{"compound": "wolframite-type magnesium molybdate", "space_group": "P2/c", "method": "r²SCANh", "electronic permittivity": 4.27}
{"compound": "ilmenite-type magnesium titanium trioxide", "method": "HSEsol", "calculated least direct gap [eV]": 5.42, "experiment": "band gap 3.7 eV (geikielite)"}